DFT results

At the PBE level, Co5 Ru1 (P-3m1, trigonal) shows a DOS near EF (about ±0.4 eV) of 1.058 states/eV per atom, a DOS spin polarization near EF of -44.66 % and a largest on-site spin moment of 1.670 Bohr magnetons.